{"compound": "HTB-FeF3", "space_group": "#63", "method": "r²SCAN+U", "mean vibrational wavenumber of the Fe sublattice [cm-1]": 281, "mean vibrational wavenumber of the F sublattice [cm-1]": 296}
{"compound": "Fe3Al2Si3O12", "space_group": "#9", "method": "r²SCAN+U", "mean vibrational wavenumber of the Fe sublattice [cm-1]": 168, "mean vibrational wavenumber of the Al sublattice [cm-1]": 428, "mean vibrational wavenumber of the Si sublattice [cm-1]": 589, "mean vibrational wavenumber of the O sublattice [cm-1]": 515}
{"compound": "Zr2NiRuBi2", "space_group": "#122", "method": "r2SCAN", "mean vibrational wavenumber of the Zr sublattice [cm-1]": 166, "mean vibrational wavenumber of the Ni sublattice [cm-1]": 181, "mean vibrational wavenumber of the Ru sublattice [cm-1]": 175, "mean vibrational wavenumber of the Bi sublattice [cm-1]": 109}
{"compound": "BaTa2F12", "space_group": "#1", "method": "r2SCAN", "mean vibrational wavenumber of the Ba sublattice [cm-1]": 90, "mean vibrational wavenumber of the Ta sublattice [cm-1]": 181, "mean vibrational wavenumber of the F sublattice [cm-1]": 315}
{"compound": "sigma-Nb2Al", "method": "r2SCAN", "mean vibrational wavenumber of the Nb sublattice [cm-1]": 166, "mean vibrational wavenumber of the Al sublattice [cm-1]": 297}
{"compound": "Cu2Cr3TiS8", "space_group": "#166", "method": "r2SCAN", "mean vibrational wavenumber of the Cu sublattice [cm-1]": 147, "mean vibrational wavenumber of the Cr sublattice [cm-1]": 218, "mean vibrational wavenumber of the Ti sublattice [cm-1]": 175, "mean vibrational wavenumber of the S sublattice [cm-1]": 271}
{"compound": "C11b Ti2Pd", "method": "r2SCAN", "mean vibrational wavenumber of the Ti sublattice [cm-1]": 227, "mean vibrational wavenumber of the Pd sublattice [cm-1]": 105}
{"compound": "Sr2Mg2Sb3", "space_group": "#12", "method": "r²SCAN+rVV10", "mean vibrational wavenumber of the Sr sublattice [cm-1]": 101, "mean vibrational wavenumber of the Mg sublattice [cm-1]": 216, "mean vibrational wavenumber of the Sb sublattice [cm-1]": 102}
{"compound": "CaCd2Sb2", "space_group": "#164", "method": "r²SCAN+rVV10", "mean vibrational wavenumber of the Ca sublattice [cm-1]": 141, "mean vibrational wavenumber of the Cd sublattice [cm-1]": 88, "mean vibrational wavenumber of the Sb sublattice [cm-1]": 107}
{"compound": "Sr2InGaS5", "space_group": "#36", "method": "r2SCAN", "mean vibrational wavenumber of the Sr sublattice [cm-1]": 110, "mean vibrational wavenumber of the In sublattice [cm-1]": 115, "mean vibrational wavenumber of the Ga sublattice [cm-1]": 179, "mean vibrational wavenumber of the S sublattice [cm-1]": 225}
{"compound": "Pb2PdBr6", "space_group": "P21/c", "method": "r²SCAN+rVV10", "mean vibrational wavenumber of the Pb sublattice [cm-1]": 54, "mean vibrational wavenumber of the Pd sublattice [cm-1]": 147, "mean vibrational wavenumber of the Br sublattice [cm-1]": 104}
{"compound": "scheelite-type EuMoO4", "method": "r2SCAN", "mean vibrational wavenumber of the Eu sublattice [cm-1]": 106, "mean vibrational wavenumber of the Mo sublattice [cm-1]": 273, "mean vibrational wavenumber of the O sublattice [cm-1]": 405}
{"compound": "C2HK5N4", "space_group": "#130", "method": "r²SCAN+rVV10", "mean vibrational wavenumber of the K sublattice [cm-1]": 125, "mean vibrational wavenumber of the C sublattice [cm-1]": 847, "mean vibrational wavenumber of the N sublattice [cm-1]": 496, "mean vibrational wavenumber of the H sublattice [cm-1]": 649}
{"compound": "LaAs2P3", "space_group": "#11", "method": "r2SCAN", "centroid of the phonon DOS [cm-1]": 212, "Debye temperature from the first moment of the phonon density of states [K]": 406, "maximum phonon gap width Δω_max [cm-1]": 49, "ZPVE [meV atom⁻¹]": 39.3, "c_V(298 K) [J/g·K]": 0.351}
{"compound": "GaAlSb2", "space_group": "#122", "method": "r²SCAN+rVV10", "mean vibrational wavenumber of the Ga sublattice [cm-1]": 163, "mean vibrational wavenumber of the Al sublattice [cm-1]": 280, "mean vibrational wavenumber of the Sb sublattice [cm-1]": 126}
{"compound": "ScMnGe", "space_group": "#189", "method": "r2SCAN", "mean vibrational wavenumber of the Sc sublattice [cm-1]": 198, "mean vibrational wavenumber of the Mn sublattice [cm-1]": 178, "mean vibrational wavenumber of the Ge sublattice [cm-1]": 170}